Computed values

Experiment gives bulk YB4 (tetragonal, P4/mbm) a band gap of 0 eV (a metal, no gap). With HSE12s, we obtain for the (101) surface of YB4 in P4/mbm (3.5 Å film) a calculated Eg of 0.0 eV.
With r²SCAN, we obtain for a Re_Mo center in MoNi5 in F-43m (sublattice concentration 1/4) a DOS within ~0.4 eV of EF of 1.027 states/eV per atom.
With rVV10, we obtain for V2CrS6 in C2/m a formation energy of -0.9 eV/atom.
With GGA-PBEsol, we obtain for V4Ni3 in P6/mmm a formation energy of -0.2 eV/atom.
With LDA, we obtain for the (11-20) surface plane of Cs2SnHgBr6 in R-3 (thickness t = 12.0 Å) an ionization potential (IP) of 5.9 eV.
Calculations on a neutral V_Zr center in HfZr3N in Pm-3m (40 atoms per supercell) with HSE yield a DOS within ~0.4 eV of EF of 0.693 states/eV per atom.
With v2-sregTM, we obtain for V2Se3 in P2_1/m a DOS within ~0.2 eV of EF of 0.658 states/eV per atom.
With r²SCAN, we obtain for a Se_Te center (site 3 of 5) in ordered Mg0.2Hg0.6Zn0.2Te in Cm (sublattice concentration 1/15) an a-axis lattice constant of 7.870 Å, a b-axis lattice constant of 4.545 Å, a unit-cell edge length c of 18.82 Å, a mean dopant–neighbour distance over the 4 closest atoms of 2.624 Å and a change in average atomic volume of -1.222 %.
With HSE06+D3(BJ), we obtain for WVS3Te in P3m1 a highest spin magnetic moment among all atomic sites of 1.199 μB.
Measurements on ZnBi2O6 (P42/mnm) find a band gap of 1.8 eV (approximate, n-type conductor). With HSE, we obtain for the (10-11) surface plane of ZnBi2O6 in P-31m (thickness t = 9.7 Å) a calculated minimum direct band gap of 1.557 eV.
With GGA-PBEsol, we obtain for the (11-20) surface of HfPo in P63/mmc (9.3 Å film) a surface energy of 0.8 J/m2.
With HSE12, we obtain for the (001) surface plane of In2SnO5 in Cmcm (thickness t = 5.2 Å) a calculated Eg of 2.7 eV.
With TM, we obtain for a neutral V_P center (site 1 of 4) in InGa5P6 in Pmm2 (24-atom supercell, referenced to the pure elements) (remark: doubtful: it includes the strain energy of another functional's geometry) an E_form of 3.5 eV.
With PET-OMAD-S (machine-learned potential), we obtain for LaAg2SnGe in I4mm (remark: without LO-TO splitting) a top zone-centre optical mode of 219 cm^-1.
With PBEsol+SOC, we obtain for Sn3Pb in I-42d a volume per atom of 28 Å3/atom.
With MS1, we obtain for a Bi_Ti center in a sheet of HfTi2Te6 (sublattice concentration 1/8) a workfunction of 5.0 eV.